DFT results

Compound & Space group & System & Functional & Remark & Magnetic moment [μB/atom] & measured \\
\hline
Li2UTe3 & C2/m & - & PBEsol+U+SOC & - & 0.3 & - \\
Ti$_4$Ir$_2$Co & R$\bar{3}$m, rhombohedral & - & r2SCAN meta-GGA & - & 0.1 & - \\
NbCo$_7$ & Fm$\bar{3}$m, cubic & - & OFR2 & - & 1.1 & - \\
MnFe2Si & Fm-3m & -2% biaxial strain in the (001) plane & HSE06 hybrid DFT & - & 0.8 & unstrained MnFe2Si (L2_1, Fm-3m): saturation moment per atom = 0.44 μB \\
Mn$_4$FeRu$_3$Ni$_4$Ga$_4$ & P$\bar{4}$3m, cubic & - & AM05 & - & 1.0 & - \\
ReCo3 & P63/mmc & - & WC & - & 0.1 & - \\
Al$_4$Co$_5$ & I4/mmm, tetragonal & lattice fixed to that of Fe$_4$Co$_5$ & r2SCAN meta-GGA & - & 0.7 & - \\
Fe$_4$PtPd$_3$ & C2/m, monoclinic & - & WC & - & 1.7 & - \\
Sr$_4$Hf$_3$RuO$_{12}$ & P4/mmm, tetragonal & lattice fixed to that of Ba$_4$Hf$_3$RuO$_{12}$ & r2SCAN meta-GGA & - & 0.1 & - \\
Heusler MnNi$_2$Sb & - & - & r2SCAN meta-GGA & - & 1.1 & saturation moment per atom = 0.88 μB (L2_1) \\
GdAgSe$_2$ & I4$_1$md, tetragonal & - & HSE06 hybrid DFT & - & 1.8 & - \\
VMn$_2$Ge & P4/mmm, tetragonal & lattice fixed to that of VMn$_2$Si & r2SCAN meta-GGA & doubtful & 0.2 & - \\
MgNiO2 & P4/mmm & - & HSE06 hybrid DFT & - & 0.5 & - \\
Hf$_2$TiCrN$_4$ & Pmm2, orthorhombic & +0.8% (100) biaxial strain & DFT (PBEsol) & doubtful: the k-mesh, or the interpolation on it, may be too coarse & 0.2 & - \\
Co$_3$Ti$_2$S$_2$ & R$\bar{3}$m, rhombohedral & lattice fixed to that of Co$_3$Sn$_2$S$_2$ & DFT (PBEsol) & - & 0.1 & - \\
Co$_2$Ir$_3$Al$_4$ & Pmmm, orthorhombic & up-up-down magnetic order & r2SCAN meta-GGA & - & 0.2 & - \\